| Crystal | Symmetry | System | Theory | Result |
|---|---|---|---|---|
| CuPS3 | P4_2/mnm | at 2 GPa | HSE06 | relative volume change -7.516 % |
| La2FeCuGe2 | P-6m2 | - | r2SCAN | near-Fermi-level density of states (DOS, window half-width ≈ 0.2 eV) 0.403 states/eV per atom; spin polarization around the Fermi energy -70.58 %; largest on-site spin moment 2.842 μB |